Q: What does HSE06 on r2SCAN+rVV10 geometries give for few-layer MoS2 (4 layers, stacking order AbA CaC AcA CbC) (stacking sequence read from the bottom up, capital letters denote anions) (remark: not checked against measurements)?
A: The mean on-site electrostatic potential of layer 2 with respect to that of layer 1 (layers labeled from the bottom) is 56.2 mV, the mean on-site electrostatic potential of layer 3 with respect to that of layer 2 (layers labeled from the bottom) is 0.0 mV and the mean on-site electrostatic potential of layer 4 with respect to that of layer 3 (layers labeled from the bottom) is -56.2 mV.